According to DD-PBE0 on HSE06 geometries, the Fe–N complex (Fe_Ga–N_i) in wurtzite GaN (charge -1, spin 3/2, about Cs symmetry, nucleus: Ga with 4 N at 1.92 to 1.96 Å, 3.06 Å from the atom with the most spin, mean of 2 alike) has a ⁶⁹Ga nuclear quadrupole coupling eQV_zz/h of -11.2 MHz and a site spin magnetisation (Voronoi-cell integration) of 0.006 electrons.